Computed values

crystal & space group & system & theory & remark & result \\
\hline
clean β-Si$_{3}$N$_{4}$(0001) surface & - & surface Si atom (bonded to 3 N, and to C of the adsorbate; 0.2 Å below the adsorbate-free surface's top heavy atom) beside reacted HfCp(NMe2)3 (split into C11H22HfN3 (on N and Si) and H (on N)), θ = 0.67 nm⁻² & r2SCAN on r2SCAN+rVV10 geometries & the surface is metastable, as it has a lower form; other products may be lower & Q$_{Bader}$ of Si (ground state) 3.00 e; net Bader charge of the core-ionized silicon atom, core-hole charge included 2.76 e \\
Zr$_{2}$Al$_{2}$O$_{7}$ with an amorphous structure & - & reaction Al-O + HCl → Al-Cl + H-O of one molecule with one Al-O bond, for one 1.78 Å Al–O bond chosen for a low-energy transition state, attacked Al bonded to 4 O, leaving O bonded to 1 Al and 2 Zr at 93° and 104° to that bond & r2SCAN on r2SCAN+rVV10 geometries & the same calculation in r2SCAN+rVV10 missed its lab check on reaction energies; a learned potential made the glass; other bonds change too; the search is unsure in glasses with a metal; the molecule falls apart with no barrier; the attacked bond doesn't fully break & product-state energy with the free molecule plus empty glass as the zero of energy (negative = more stable) 0.30 eV \\
reaction Ru(acac)2(CO)2* → Ru(acac)2(CO)* + CO* on Ru(0001) precovered with 4.4 C2H5 per nm² & - & 1.59 nm² cell, acac: acetylacetonate & harmonic transition-state theory on optB88-vdW//rev-vdW-DF2 & the same calculation in rev-vdW-DF2 missed its lab check on clean surfaces' barriers; the layer rearranges into a higher form than its reference, and a lower one may exist; the search may have missed a lower arrangement of the layer; may be too fast, as any rise to the separated fragments isn't counted & decadic logarithm of the forward rate coefficient in s⁻¹ at 200 °C 8.9; decadic logarithm of the forward rate coefficient in s⁻¹ at 300 °C 9.6; decadic logarithm of the forward rate coefficient in s⁻¹ at 400 °C 10.1 \\
nitrided SiO2 on the polar faces of 4H-SiC & - & Si atom (bonded to 4 C at 1.87 to 1.96 Å; 2.5 Å from the defect's centre; 0.7 Å into the 4H-SiC from the interface at the Si face (0001) of 4H-SiC) at interstitial H (charge +1; 1.1 Å into the amorphous SiO2 from the interface at the Si face (0001) of 4H-SiC) in a stack & HSE06 & one small model of the interface & q_Si (IAO, ground state) 1.05 e \\
4H-SiC(0001) with one OH on every top-layer Si atom & - & ordered monolayer of the aminosilane C15H33NSi (O-H* + R-SiMe2(NMe2) → O-SiMe2R* + HNMe2, R = undec-10-enyl), molecules packed at 2.04 per nm², 1 to a cell & r2SCAN+rVV10 on rev-vdW-DF2 geometries & not checked against measurements; on the hexagonally stacked one of this polytype's two terraces; the reference surface relaxed to a lower form & ΔE$_{rxn}$ per molecule (vs uncoated surface + gas, negative if favourable) -0.96 eV \\
α-arsenic telluride & C2/m & interstitial N & r2SCAN+rVV10 & this charge state isn't settled & N–As nearest-neighbour bond length for charge +1 1.89 angstrom \\
bare (100) face of TiN & - & Cl atom (bonded to Ti of the surface; one of 2 alike) of intact adsorbed SOCl2, θ = 0.86 nm⁻² & PBEsol ΔSCF on r2SCAN+rVV10 geometries & not checked against measurements; partly dissociated, with a bond stretched by over 18%; at best metastable, as a reacted form is lower & BE(Cl 2p3/2) + Φ(adsorbate-free surface) − BE(Cl 2p3/2, Cl bonded to S in SOCl$_{2}$ gas) -5.24 eV \\
cleavage of CH$_{3}$CH(CH$_{3}$)N* into CH$_{3}$C(CH$_{3}$)N* and H* on Al/Cu-terminated η2-CuAl(001) (setting with b shortest and a longest) & - & - & harmonic transition-state theory on RPBE//rev-vdW-DF2 & - & decadic logarithm of the forward rate coefficient in s⁻¹ at 200 °C 12.8; decadic logarithm of the forward rate coefficient in s⁻¹ at 300 °C 12.8; decadic logarithm of the forward rate coefficient in s⁻¹ at 400 °C 12.7; log10 of the reverse rate constant in s⁻¹ at 300 °C, per site at unit coverages 6.7 \\
germanium & - & interstitial H adjacent to substitutional Sn, at the measured lattice, charge 0, spin 1/2, about C3v symmetry, nucleus: Ge with 4 Ge at 2.45 to 2.46 Å, 9.14 Å from the atom with the most spin, mean of 3 alike & HSE06 & this charge is never the stable one; sensitive to the k-mesh; the isotropic part lacks core polarization & isotropic ⁷³Ge hyperfine constant -3.20 MHz; ⁷³Ge axial hyperfine parameter b (defined by A∥ = a + 2b) -0.42 MHz \\
gallium arsenide & - & Au substitutional on Ga, charge 0, spin 1, about C3v symmetry, nucleus: As with 3 Ga at 2.43 to 2.46 Å and 1 Au at 2.53 Å, 2.53 Å from the atom with the most spin, mean of 3 alike & PBEsol on HSE06 geometries & the ground state is unsure; sensitive to the k-mesh; the isotropic part lacks core polarization; in a test radical the isotropic part was over 25% off the all-electron value & Fermi contact hyperfine constant of ⁷⁵As 44.7 MHz; ⁷⁵As anisotropic HFCC (A∥ − A$_{iso}$)/2 29.2 MHz \\
monoclinic hafnium oxide & - & Sc substitutional on Hf adjacent to a N substitutional on O, charge +1, spin 1/2, on the O site with 3 Hf at a mean 2.08 Å, about C1 symmetry, nucleus: Hf with 6 O at 2.05 to 2.24 Å and 1 N at 2.22 Å, 2.22 Å from the atom with the most spin & r2SCAN on HSE06 geometries & the isotropic part lacks core polarization & isotropic component of the ¹⁷⁷Hf hyperfine tensor -21.4 MHz; ¹⁷⁷Hf dipolar HFC A$_{dip}$ (A∥ = A$_{iso}$ + 2A_dip) -1.01 MHz \\
gaseous Hf(EtCp) & - & name: (ethylcyclopentadienyl)hafnium & binary-encounter-Bethe (BEB) theory on G0W0 levels//ωB97X-D3(BJ) & not checked against measurements & total ionization cross section at an incident electron energy of 8 eV 1.87 Å²; total ionization cross section at an incident electron energy of 10 eV 3.73 Å²; total ionization cross section at an incident electron energy of 12 eV 5.59 Å²; total ionization cross section at an incident electron energy of 15 eV 8.54 Å²; total ionization cross section at an incident electron energy of 20 eV 13.5 Å²; total ionization cross section at an incident electron energy of 30 eV 20.0 Å² \\